Calculations on intermetallic Sn3Ga (space group Pm-3m, No. 221) (in the Cu3Ga lattice) with DFT-PBEsol yield an electronic density of states near the Fermi level (within about 0.2 eV) of 0.385 states/eV per atom, a C11 of 801.2 GPa, a C12 of 821.5 GPa and a C44 of 219.6 GPa. With DFT-r2SCAN, we obtain for TiZnCu2S2Se2 (space group Ama2, No. 40) an average volume per atom of 20.3 A^3/atom.